Calculated properties

a-InGaZnO4, O atom (of a hydroxyl; neighbours Zn at 2.06 Å (which has 4 O), Zn at 2.07 Å (4 O), In at 2.24 Å (6 O); H at 0.969 Å; 0.97 Å from the defect) at interstitial H (charge -1; as a hydroxyl; nearest metals Zn at 2.6 Å, Zn at 2.7 Å, In at 2.7 Å, In at 2.9 Å and Zn at 3.4 Å)
functional: DFT-r2SCAN
remark: such values missed their lab check; a learned potential made the glass; it may ionize in a larger cell; metals trap two of the electrons, and in HSE06 such forms are almost never as stable as charge +1
quadrupole coupling C_Q of ¹⁷O: -6.15 MHz
field-gradient asymmetry η: 0.26